LiBeP (space group P63/mmc)
functional: N12-SX
calculated band gap: 0.00 eV

TiNiC (space group P-62m)
functional: PBEsol+DMFT
maximum long-time d-shell magnetic moment in the paramagnetic phase: 0.067 μ_B
max. instantaneous d moment: 1.560 μ_B
quasiparticle mass renormalisation: 1.197

YCoGa2 (space group Cmcm)
functional: HSE06 hybrid DFT
mean atomic volume: 17.1 Å^3/atom

Ba3Hf2ZrO9 (space group Cmmm)
functional: rVV10
remark: doubtful: it includes the strain energy of another functional's geometry
enthalpy of formation: -3.61 eV/atom